First-principles data

## AsIn3S3 (Cm), -1.5% biaxial strain in the (010) plane
vdW-DF-cx results
theoretical min. direct gap: 0.444 eV

## Ti-Co-Pd compound Ti2CoPd (P4/mmm)
EAM (force field) results
Voigt–Reuss–Hill shear modulus: 36.48 GPa
E_VRH: 100.4 GPa
C11: 176.8 GPa
C12: 91.90 GPa
C13: 134.9 GPa
C33: 156.5 GPa